{"formula": "NiGeSe", "sg": "P213", "xc": "r2SCAN meta-GGA", "enthalpy of formation [eV/atom]": -0.29}